Formula; Space group; Theory; Result
Sr7Al10; R-3m; r²SCAN; "nearest-neighbour spacing d(Al–Al) 2.72 angstrom; distance between the nearest strontium and aluminum atoms 3.33 angstrom"
V5FeRu6; Cmmm; r²SCAN; "distance between the nearest vanadium and ruthenium atoms 2.55 angstrom; distance between the nearest iron and ruthenium atoms 2.60 angstrom"